{"compound": "As at the Σ7 symmetric tilt grain boundary with [0001] tilt axis and (21-30) boundary plane in hcp Ru", "system": "ground-state solute position, one solute per 0.61 nm² of boundary", "method": "r2SCAN", "minimum As-Ru distance from the solute [Å]": 2.37, "Bader charge of the As solute [e]": -0.13, "m_Hirshfeld of the As solute [μ_B]": 0.00, "atomic volume of the As solute (Voronoi) [Å3]": 13.8}